Calculated properties

With mBEEF, we obtain for Sr2Au2AsP (Amm2, No. 38) (remark: doubtful: it includes the strain energy of another functional's geometry) a ΔE_mix vs. Cmc21 SrAuP and Cmc21 SrAuAs of 2.007 meV/atom.